Calculated properties

According to r2SCAN+rVV10, Cs2Zr4O9 in R-3m has a mass density of 4.81 g cm⁻³ and a cohesive energy E_c of 6.71 eV per atom.
According to r²SCAN, a (122) slab of Zr₇La₈SrN₁₆ in P-1 has a vacuum work function of 1.54 eV.